Calculated properties

With r2SCAN+rVV10, we obtain for CsSnCl3 in P63/mmc a ΔEf of -1.64 eV per atom.